Computed values

AlN, Au replacing Al (Au_Al), charge +2, spin 1, about C3v symmetry, nucleus: N with 3 Al at 1.89 to 1.92 Å and 1 Au at 2.09 Å, with the most spin, mean of 3 alike
functional: HSE
net p spin on the atom (in its PAW sphere): 0.289 electrons

α-cristobalite SiO2(101), θ(F) = 4.9 nm⁻², ligand transfer F* + HBr → Br* + HF, which hands Br to a top Si atom (originally bonded to 3 O and 1 F), lateral cell area of 1.63 nm²
functional: transition-state theory on ωB97M-V//r²SCAN+rVV10
remark: r2SCAN+rVV10 missed its lab check on barriers
log10 of the rate of crossing the barrier in s⁻¹ (from the gas at 1 Torr, per free site, 150 °C): -18.1
log10 of the rate of crossing the barrier in s⁻¹ (from the gas at 1 Torr, per free site, 250 °C): -14.1
log10 of the rate of crossing the barrier in s⁻¹ (from the gas at 1 Torr, per free site, 350 °C): -11.4
log10 of the rate constant of crossing the barrier in s⁻¹ (from the adsorbed state, 150 °C): -11.5
log10 of the rate constant of crossing the barrier in s⁻¹ (from the adsorbed state, 250 °C): -7.2
log10 of the rate constant of crossing the barrier in s⁻¹ (from the adsorbed state, 350 °C): -4.2

Ge, Ga–H defect pair (Ga_Ge–H_i), at the measured lattice, charge 0, Cs but nearly C3v symmetry
functional: HSE
bond length H-Ge (at the defect, 64-site cell, one k-point): 1.579 Å

substitutional F at the O site in a-InGaZnO with In:Ga:Zn = 1:2:1
functional: DD-PBE0
remark: a learned potential made the glass; not checked against measurements; a lower hop is often missed; one hop doesn't show how mobile it is
standard deviation over sites of the lowest single-hop barrier (charge +1, F moves to another place): 0.40 eV

wurtzite GaN (P63mc), Zn on Ga's site next to interstitial F, charge -1, spin 1/2, about Cs symmetry, nucleus: N with 3 Ga at 1.89 to 1.94 Å, with the most spin
functional: HSE
isotropic ¹⁴N hyperfine coupling a: 32.7 MHz
axial ¹⁴N hyperfine coupling b (A∥ = a + 2b): 38.9 MHz
quadrupole coupling eQVzz/h of ¹⁴N: 4.05 MHz
field-gradient asymmetry η: 0.02
net spin on the atom (in its Voronoi cell): 0.808 electrons
net s spin on the atom (in its PAW sphere): 0.022 electrons

Ga-site-doped GaP (F-43m) with 3.9×10²⁰ C atoms per cm³ (1.56% of that sublattice), periodic dopants in the neutral charge state, lattice vectors of the r2SCAN-relaxed undoped host, spin-orbit effects omitted
functional: TASK on r²SCAN geometries
remark: not checked against measurements
calculated mean energy of the majority-spin impurity band in the gap (above the valence band edge): 1.59 eV
calculated bottom of the majority-spin impurity band in the gap (above the valence band edge): 1.25 eV
calculated top of the majority-spin impurity band in the gap (above the valence band edge): 1.69 eV
filling of the majority-spin impurity band in the gap: 64 %
share on C of the majority-spin impurity band in the gap: 20 %
share on C's neighbors of the majority-spin impurity band in the gap: 35 %

amorphous InZnO_x (In/Zn = 2/1), O atom (bonded to 3 In at 2.13 to 2.18 Å), defect-free quenched configuration #3
functional: r²SCAN with semicore states
remark: such values missed their lab check; a learned potential made the glass
quadrupole coupling C_Q of ¹⁷O: 3.36 MHz

interfacial diffusion of C along the N-terminated Cu(111)–TiN(111) coincidence boundary, 4:3 lattice match, 30° rotation, strains of -2.4% and -2.4% in TiN
functional: RPBE
remark: the same calculation in r2SCAN missed its lab check; an idealized interface
activation energy including any defect formation (along [-101]): 1.02 eV
activation energy including any defect formation (along [1-21]): 1.02 eV
activation energy in the easiest direction minus the bulk's: -0.04 eV
activation energy in the easiest direction minus the bulk's, plus the segregation energy: -0.31 eV

amorphous Ga-Zn oxide (Ga:Zn = 2:1), O atom (neighbours Ga at 1.77 Å (which has 4 O), Ga at 1.85 Å (3 O), Zn at 2.20 Å (5 O); 3.14 Å from the defect) at an O vacancy (charge 0; the missing O was bonded to 2 Ga and 2 Zn; nearest metals Ga at 1.6 Å, Ga at 1.8 Å, Zn at 2.5 Å, Zn at 2.6 Å and Zn at 2.8 Å)
functional: LAK on r²SCAN geometries
remark: such values missed their lab check; a learned potential made the glass
quadrupole coupling C_Q of ¹⁷O: -5.41 MHz
field-gradient asymmetry η: 0.36

dissociation of adsorbed Mo(CH2CHCH2)4 into adsorbed Mo(CH2CHCH2)3(CH2CHCH) and H on NH-precovered Mo(110) (9.1 NH per nm²), simulation cell of 1.75 nm² in the surface plane
functional: harmonic transition-state theory on optB88-vdW//rev-vdW-DF2
remark: the same calculation in rev-vdW-DF2 missed its lab check on clean surfaces' barriers; the layer has a lower arrangement that the search missed; the layer rearranges into a higher form than its reference, and a lower one may exist; a lower path may have been missed; any barrier to entering the layer is left out; may be too fast, as any rise to the separated fragments isn't counted
log10 of the reaction probability per collision from the gas (300 °C, if the layer doesn't block it): 0.0

sapphire (Al2O3), Ga–N defect pair (Ga_Al–N_O), lowest-energy configuration for each charge state
functional: HSE
remark: the supercell may bias an open shell's anisotropy; not checked against measurements
slope of the formation energy with tensile biaxial strain in the (001) plane (charge 0): -143 meV/%
slope of the formation energy with tensile strain under uniaxial stress along [100] (charge 0, minimum over orientations): -75 meV/%
slope of the formation energy with tensile strain under uniaxial stress along [100] (charge 0, maximum over orientations): -33 meV/%

rhombohedral YOF (R-3m, no. 166), Pt at an interstitial site (Pt_i)
functional: HSE
remark: a further charge may be stable; a lower state may be missing; this method missed its lab check
highest stable charge: 4 e
lowest stable charge: 0.00 e

splitting of the silicon model compound Si(OH)3-SiH2SiH3 at the Si-Si bond by the HF2⁻ anion in water, microsolvated by 3 extra waters, 1 mol/L etchant, associative route, not the most favorable path found
functional: LC-ωPBE-D3(BJ)/SMD//B3LYP-D4
remark: this method missed its lab check
Gibbs energy barrier at 25 °C (largest rise from the reactants or any minimum reached first): 71.8 kJ/mol

monoclinic HfO2 (P21/c), N on O's site next to interstitial Li, charge -1, spin 1/2, on the O site with 4 Hf at a mean 2.20 Å, about C1 symmetry, nucleus: N with 1 Li at 2.04 Å and 4 Hf at 2.13 to 2.23 Å, part of the defect, 3.95 Å from the atom with the most spin
functional: PBEsol on HSE06 geometries
remark: this charge is never the stable one
isotropic ¹⁴N hyperfine coupling a: -0.76 MHz
axial ¹⁴N hyperfine coupling b (A∥ = a + 2b): 0.09 MHz
quadrupole coupling eQVzz/h of ¹⁴N: 0.56 MHz
net spin on the atom (in its Voronoi cell): 0.003 electrons

NaCl-type GaN with 16.7% Li and 16.7% Ta substitution on the cation sublattice, stress-free, Ga32Li8Ta8N48 SQS supercell, one configuration
functional: DFT-LDA
remark: the same calculation in r2SCAN+rVV10 missed its lab check
energy relative to the wurtzite phase: 234.6 meV per formula unit

MnCl2(10-14), reaction Mn* + Cl* + HI(g) → MnI* + HCl(g) at a top Mn atom (originally bonded to 5 Cl), 1.58 nm² cell
functional: rev-vdW-DF2//r²SCAN+rVV10
remark: not checked against measurements
reaction energy of the ligand's uptake: -0.08 eV